1. second transition state in the aqueous cleavage of the In-O bond of [In(OH)3-OSi(OH)3]⁻ (a cluster model of a silicate of In) by H2O2 (keeping its O-O bond), 3 further explicit waters, etchant at 1 mol/L, a path on which the metal first binds the new group; at this point: 2 H transfers: B3LYP-D4/C-PCM In-O distance (bond to the leaving group) 2.212 Å, magnitude of the imaginary frequency 726 cm-1